Computed values

Sn2Pb5GeTe2Se6 [Cm] was studied in PET-MAD-S 1.6 (machine-learned potential) (remark: doubtful: it includes the strain energy of another functional's geometry), where its formation energy referenced to the Pm phases of SnGe<sub>3</sub>TeSe<sub>3</sub> and SnPb<sub>3</sub>TeSe<sub>3</sub> equals 14.77 meV atom⁻¹.